crystal, system, functional, remark, initial-state O 1s binding-energy shift (relative to its element's mean in the defect-free film) [eV], initial-state O 1s binding-energy shift (relative to the same atom without the defect) [eV]
InGaZnO4 with an amorphous structure, "O atom (bonded to 3 In; 3.12 Å from the defect) at interstitial H (charge -1; as a hydroxyl; nearest metals Ga at 2.4 Å, In at 2.6 Å, Ga at 2.7 Å, Zn at 2.8 Å and In at 3.3 Å)", r²SCAN, "not checked against measurements; a learned potential made the glass; it may ionize in a larger cell; metals trap two of the electrons, and in HSE06 such forms are almost never as stable as charge +1; without the cell's charged background, about 0.2 eV higher per unit of positive charge; with the core hole its sign may differ", -0.49, 0.03